Calculated properties

compound, space group, system, theory, remark, result
wurtzite GaN, -, "N–N defect pair (N_i–N_i), defect charge +1, C1 point symmetry", DFT (r2SCAN), -, mean distance from N to 2 N neighbours (for the other of the defect's two N) 1.376 Å; mean distance from N to 2 N neighbours (for one of the defect's two N) 1.379 Å; net spin moment 1 μB
TiC, Fm-3m, Hf on Ti's site, DFT (r2SCAN), -, Bader charge of Hf 2.01 e; magnetic moment of Hf 0 μB; shortest Hf-C distance 2.22 Å
aminated m-HfO2(001) carrying 3.8 μ2-NH2 and 3.8 μ2-OH per nm², -, "band of the O-H stretch of hydrogen-bonded OH bonded to three Hf (one mode per cell) at the reacting site after the step N-H* + HfCl4 → N-HfCl3* + HCl, 1.1 nm² per periodic cell", DFT (PBEsol), such values missed their lab check in r2SCAN+rVV10; the product may have lower forms, harmonic wavenumber 3336 cm-1
amorphous indium-gallium oxide (1:2 In:Ga), -, "H atom (neighbours Ga at 1.63 Å (which has 4 O), In at 2.03 Å (4 O); nearest O at 2.55 and 2.55 Å) at an O vacancy holding one H (charge 0; as H on metal; the missing O was bonded to 1 In and 2 Ga; nearest metals Ga at 1.8 Å, In at 2.2 Å, Ga at 2.3 Å, Ga at 3.3 Å and Ga at 3.7 Å)", LAK on r2SCAN geometries, a learned potential made the glass; this form is never the stable one in HSE06, net s spin on the atom (in its PAW sphere) 0.005 electrons